Simulation summary

With PBE0-D3(BJ)//ωB97X-D3(BJ), we obtain for the gas-phase dissociation SbMe2(NiPr2) → SbMe2 + NiPr2 (remark: not checked against measurements) a bond strength (BDE, 0 K) of 2.08 eV. Calculations on the gas-phase dissociation ScCp2Br → ScCpBr + Cp with B2GP-PLYP-D3(BJ)//ωB97X-D3(BJ) (remark: not checked against measurements) yield a bond strength (BDE, 0 K) of 4.44 eV. With r2SCAN-D4//ωB97X-D3(BJ), we obtain for the gas-phase dissociation BCl2(iPr-amd) → BCl(iPr-amd) + Cl (iPr-amd: N,N'-diisopropylacetamidinato) (remark: not checked against measurements) a bond strength (BDE, 0 K) of 4.36 eV. With r2SCAN-D4//ωB97X-D3(BJ), we obtain for the gas-phase dissociation Nb(tBu)F4 → NbF4 + tBu (remark: not checked against measurements) a bond strength (BDE, 0 K) of 1.96 eV. Calculations on the gas-phase dissociation TiCl3(dmae) → TiCl2(dmae) + Cl (dmae: 2-dimethylaminoethoxo) with r2SCAN-D4//ωB97X-D3(BJ) (remark: not checked against measurements) yield a bond strength (BDE, 0 K) of 3.91 eV. Calculations on the gas-phase dissociation Sn(allyl)Cl3 → Sn(allyl)Cl2 + Cl with CCSD(T)//ωB97X-D3(BJ) (remark: not checked against measurements) yield a bond strength (BDE, 0 K) of 3.69 eV. Calculations on the gas-phase dissociation TaO(OH)(OtBu)2 → TaO(OH)(OtBu) + OtBu with PBE0-D3(BJ)//ωB97X-D3(BJ) (remark: not checked against measurements) yield a bond strength (BDE, 0 K) of 5.03 eV. With CCSD(T)//ωB97X-D3(BJ), we obtain for the gas-phase dissociation Mo(allyl)(CO)2 → Mo(CO)2 + allyl (remark: not checked against measurements; some of this molecule's thresholds have a large triples correction; a ground state's spin is unsure) a bond strength (BDE, 0 K) of 3.09 eV. With CCSD(T)//ωB97X-D3(BJ), we obtain for the reaction TaF5(PH3)(g) → TaF4(PH3)(g) + F(g) (remark: not checked against measurements) a bond strength (BDE, 0 K) of 6.22 eV. With CCSD(T)//ωB97X-D3(BJ), we obtain for the gas-phase dissociation SbH(NEtMe)2 → Sb(NEtMe)2 + H (remark: not checked against measurements) a bond strength (BDE, 0 K) of 2.74 eV. Calculations on the gas-phase dissociation BF3(py) → BF3 + pyridine (py: pyridine) with CCSD(T)//ωB97X-D3(BJ) (remark: not checked against measurements) yield a bond strength (BDE, 0 K) of 1.01 eV. With PBE0-D3(BJ)//ωB97X-D3(BJ), we obtain for the Cr(CO)3(PF3) + CO dissociation channel of the isolated Cr(CO)4(PF3) molecule (remark: not checked against measurements) a bond strength (BDE, 0 K) of 1.86 eV. Calculations on the gas-phase dissociation Se(NH2)(NEt2) → Se(NH2) + NEt2 with B2GP-PLYP-D3(BJ)//ωB97X-D3(BJ) (remark: not checked against measurements) yield a bond strength (BDE, 0 K) of 1.92 eV. Calculations on the gas-phase dissociation Y(NMe2)2(OH) → Y(NMe2)2 + OH with r2SCAN-D4//ωB97X-D3(BJ) (remark: not checked against measurements) yield a bond strength (BDE, 0 K) of 5.19 eV. With ωB97M-V//ωB97X-D3(BJ), we obtain for the gas-phase dissociation Mg(SiMe3)Cl → Mg(SiMe3) + Cl (remark: not checked against measurements) a bond strength (BDE, 0 K) of 4.96 eV. Calculations on the gas-phase dissociation Cr(CO)4(NCMe) → Cr(CO)4 + MeCN (NCMe: acetonitrile) with r2SCAN-D4//ωB97X-D3(BJ) (remark: not checked against measurements) yield a bond strength (BDE, 0 K) of 1.53 eV. Calculations on the gas-phase dissociation AsMe2(SiMe3) → AsMe2 + SiMe3 with B2GP-PLYP-D3(BJ)//ωB97X-D3(BJ) (remark: not checked against measurements) yield a bond strength (BDE, 0 K) of 2.83 eV. With B2GP-PLYP-D3(BJ)//ωB97X-D3(BJ), we obtain for the gas-phase dissociation As(NH2)(NHtBu)2 → As(NH2)(NHtBu) + NHtBu (remark: not checked against measurements) a bond strength (BDE, 0 K) of 2.75 eV. With PBE0-D3(BJ)//ωB97X-D3(BJ), we obtain for the reaction LaCl2(NiPr2)(g) → LaCl(NiPr2)(g) + Cl(g) (remark: not checked against measurements) a bond strength (BDE, 0 K) of 5.29 eV. Calculations on the gas-phase dissociation Ni(OH)(dmamp) → Ni(OH) + dmamp (dmamp: 1-dimethylamino-2-methyl-2-propoxo) with PBE0-D3(BJ)//ωB97X-D3(BJ) (remark: not checked against measurements; the double hybrid and the other functionals disagree) yield a bond strength (BDE, 0 K) of 4.32 eV.